1. GeS₂ glass, reaction S-S + H2O → S-OH + H-S of one molecule with one S-S bond, at one 2.06 Å bond picked for a low transition state, with the attacked S bonded to 1 S and 1 Ge, and the leaving S to 1 S and 1 Ge at an angle of 100° to the bond, with the molecule beside it, before it reacts: r2SCAN+rVV10 (remark: a learned potential made the glass) distance from the attacked S to the leaving S 2.05 Å, distance from the attacked S to the molecule's O 5.17 Å, distance from the molecule's O to the transferred H 0.97 Å, distance from the leaving S to the transferred H 6.59 Å